Compound, Symmetry, System, Method, Remark, Total spin magnetic moment of the cell [μB], Highest spin moment of any atom [μB]
CdZn₅O₆, "P3m1, trigonal", "In incorporated on the Zn sublattice (site 2 of 5), with 20% indium", PBE+D3(BJ), doubtful, 0.183, 0.129
NaMnO₂, "P-1, triclinic", "neutral Mn monovacancy, 32-atom simulation cell", PBEsol, -, 4.999, 3.436